Calculated properties

Task: estimate the r²SCAN result for Sr3Ag2Zn4Ga6 in I4/mmm.
Answer: E_form -0.4 eV/atom